Computed values

formula	case	method	result
HfSTe	nanosheet, 2L, θ = 180°, S atop Te	PBE+D3(BJ)	density of states within about 0.2 eV of the Fermi energy 0.216 states/eV per atom; bilayer E_bind per unit area 0.280 J/m²
tantalum disulphide	nanosheet, 2L, θ = 180°, S atop Ta	rev-vdW-DF2	density of states within about 0.2 eV of the Fermi energy 0.757 states/eV per atom; bilayer E_bind per unit area 0.395 J/m²
NbS2	sheet	r2SCAN	density of states within about 0.2 eV of the Fermi energy 0.852 states/eV per atom
cobalt(IV) oxide	nanosheet	LDA	density of states within about 0.2 eV of the Fermi energy 0.796 states/eV per atom; spin polarization near the Fermi level -59.95 %; largest local spin magnetic moment μ_spin 0.736 Bohr magnetons
titanium(IV) selenide	nanosheet	r²SCAN+D3(BJ)	density of states within about 0.2 eV of the Fermi energy 0.268 states/eV per atom